rhombohedral Hf5SnN8 (space group #166), (0001) biaxial strain, ε = -3% by PBE => volume 12.9 Å³/atom
wurtzite ZnSe (space group #186), (0001) biaxial strain, ε = +2% by PBE (remark: doubtful: it includes the strain energy of another functional's geometry) => E_strain -6.054 meV per atom
orthorhombic Cu3Mn (space group #65), under uniaxial strain of -0.75% in the [010] direction by PBE (remark: not the ground state) => magnetic moment per atom 0.91 μB/atom
Ti2N2FBr, two-dimensional crystal, +1.5% equibiaxial in-plane strain by PET-OMat-S (machine-learned potential) (remark: without LO-TO splitting) => highest-frequency Γ mode without LO–TO splitting 606 1/cm
monoclinic SnGeSSe3 (space group #6), (001) biaxial strain, ε = +1.6% by PBE+D3(BJ) => maximum distance from Ge to its first-shell neighbors 2.636 Å, relative change in the (001) interplanar spacing -2.326 %
rhombohedral MnCaLi3As3 (space group #148) by PBE => volumetric mass density 3.521 g/cm³, mean NN distance 2.497 Å, length of lattice vector a 7.079 Å, c-axis lattice parameter 22.20 Å, average first-shell bond length around the As site 2.311 Å
antiperovskite InSc3N by PW91 => calculated bandgap energy 0.00 eV
monoclinic GaB3P4 (space group #8) by r2SCAN => directional harmonic mean hole mass ⟨1/mh*⟩⁻¹ 0.270 m_e
rhombohedral Ba2NI (space group #166) by PBE => directional harmonic mean hole mass ⟨1/mh*⟩⁻¹ 1.701 m_e
WBiI (space group P-6m2) by PET-OMat-S (machine-learned potential) (remark: doubtful: it includes the strain energy of another functional's geometry) => E_f 0.72 eV per atom
orthorhombic NiGe by r2SCAN => electronic DOS in a window of about ±0.2 eV centered on the Fermi energy 0.265 states/eV per atom
monoclinic TiCrCN (space group #8), +3.6% strain along [010], no Poisson relaxation by PBE => calculated bandgap energy 0.00 eV
trigonal Zn4Se3Te (space group #156) by HSE06@PBE => calculated Eg^dir 1.354 eV
MgZnBi4O12 (space group Pm), +1.6% biaxial strain in the (001) plane by HSE03 => calculated Eg^dir 0.823 eV
SnS2, two-dimensional crystal by HSEsol => calculated bandgap energy 2.30 eV
hexagonal In2SeS (space group #187), under biaxial strain of +1.6% in the (0001) plane, other dimensions fixed by HSE06@PBE => calculated Eg^dir 0.945 eV